hybrid DFT (HSE06) gives LiCN (Pmmn) a computed least direct gap of 6.57 eV. hybrid DFT (HSE06) gives ScHgAgI6 (P312) a computed least direct gap of 2.08 eV. hybrid DFT (HSE06) gives CoLiRbH5 (Pmmm) a computed least direct gap of 2.34 eV. rev-vdW-DF2 predicts that HgCs4TeF4 (P3m1) has a computed least direct gap of 0.39 eV. hybrid DFT (HSE06) predicts that Ba2OI2 (P42/m) has a computed least direct gap of 3.61 eV. hybrid DFT (HSE06) predicts that Ce2NaN3 (Immm) has a computed least direct gap of 2.47 eV. hybrid DFT (HSE06) predicts that Ca4GeS5 (Imm2) has a computed least direct gap of 1.67 eV and a density of 2.87 g/cm³. hybrid DFT (HSE06) gives Re2BaO8 (I-4m2) a computed least direct gap of 5.58 eV. hybrid DFT (HSE06) predicts that KGe5As5P2 (C2/m) has a computed least direct gap of 1.31 eV. hybrid DFT (HSE06) gives AuCrSeS (R3m) a computed least direct gap of 2.19 eV. hybrid DFT (HSE06) gives Cs3Ta(O2)4 (I-42m) a computed least direct gap of 5.67 eV and a computed band gap with spin-orbit coupling of 5.52 eV. hybrid DFT (HSE06) predicts that BiCdCa2As (Cmc21) has a computed least direct gap of 0.86 eV, a density of 5.48 g/cm³ and an energy above competing phases of 5 meV/atom. DFT (r2SCAN) gives BeSiP2 (I-42d) a computed least direct gap of 1.46 eV. DFT (r2SCAN) gives InBi2NaO6 (R3) a computed least direct gap of 1.79 eV. hybrid DFT (HSE06) predicts that GaBaH5 (P21212) has a computed least direct gap of 3.19 eV. hybrid DFT (HSE06) predicts that TiCsBO4 (Imm2) has a computed least direct gap of 5.00 eV.